{"formula": "BeAl2O4(010) with a ZrAl3(001) overlayer", "xc": "r2SCAN+rVV10", "remark": "this method failed a lab check: work of separation", "work of separation [J/m^2]": 1.51}
{"formula": "InSb(111)B with a NbAu2(10-10) overlayer, lattice match 3", "xc": "r2SCAN+rVV10", "remark": "this method failed a lab check: work of separation", "work of separation [J/m^2]": 2.75}
{"formula": "InOCl/WS2 bilayer", "xc": "r2SCAN+rVV10 with HSE06 band edges", "remark": "this method failed a lab check: barrier for holes", "hole barrier from the bottom layer into the top layer [eV]": 2.84}
{"formula": "In0.3125Ga0.6875As–In0.5625Al0.0625Ga0.375As heterointerface on a (001) InP substrate", "xc": "HSE06 + spin-orbit coupling", "electron barrier from the first layer into the second layer [eV]": 0.00950, "hole barrier from the first layer into the second layer [eV]": 0.0929, "calculated band gap Eg of the first layer [eV]": 0.589, "calculated band gap Eg of the second layer [eV]": 0.691}
{"formula": "SiC(110) (F-43m) with a Si2CN4(100) overlayer", "xc": "r2SCAN+rVV10", "work of separation [J/m^2]": 2.34, "shortest film–substrate distance [angstrom]": 1.73, "potential step due to the interface dipole [eV]": 0.371}
{"formula": "Im-3m Na(110) on Pm-3m LiTl(110)", "xc": "r2SCAN+rVV10", "work of separation [J/m^2]": 0.818, "shortest film–substrate distance [angstrom]": 2.89, "ΔΦ (film relative to the substrate) [eV]": -0.671}
{"formula": "P-3m1 BaMg2P2(10-11) on F-43m ZnTe(100)", "xc": "r2SCAN+rVV10 with HSE06 band edges", "hole barrier from the film into the substrate [eV]": -0.284, "electron barrier from the substrate into the film [eV]": -0.561}
{"formula": "TaN(110)/α-In2Se3 monolayer (octahedral In down) junction", "xc": "r2SCAN+rVV10", "remark": "the sheet didn't stay whole", "unrelaxed separation energy per unit area [J/m^2]": 4.14, "monolayer–substrate separation [angstrom]": 2.34, "contact work function [eV]": 4.32, "shift of the vacuum level caused by the 2D overlayer [eV]": -0.136}
{"formula": "solid solution of bromine in copper at a temperature of 750 K", "xc": "DFT (r2SCAN)", "free energy change per solute atom on segregation from the bulk to grain boundaries [eV]": -1.09, "segregation energy at the most favourable site [eV]": -1.35, "volume increase per atom of solute in solid solution [Å^3]": 11.8}
{"formula": "CsCl-type CaCd", "xc": "DFT (r2SCAN)", "K0 [GPa]": 35}
{"formula": "Ca3SnO(100) grown on AlF3(01-12), lattice match 2", "xc": "r2SCAN+rVV10 with HSE06 band edges", "hole barrier from the film into the substrate [eV]": 9.46, "electron barrier from the substrate into the film [eV]": -1.05}
{"formula": "P63mc AlN(11-20) on P63/mmc BaNiO3(10-10)", "xc": "r2SCAN+rVV10 with HSE06 band edges", "hole barrier from the film into the substrate [eV]": 1.09, "electron barrier from the substrate into the film [eV]": 3.54}